## wurtzite Al0.75Sc0.25N with Zr on 6.25% of the cation sites and compensating vacancies on 2.08% of the cation sites, (0001) film at -2% biaxial strain, one quasi-random Al32Sc12Zr3N48 cell, uniform polarization reversal through the layered hexagonal structure
DFT (PBEsol) results
remark: not checked against measurements
switching barrier: 276.5 meV per formula unit
energy of the reversed state relative to the start, with the dopants left in place: 8.5 meV per formula unit
spontaneous polarization (half the charge switched along c): 113.5 μC/cm²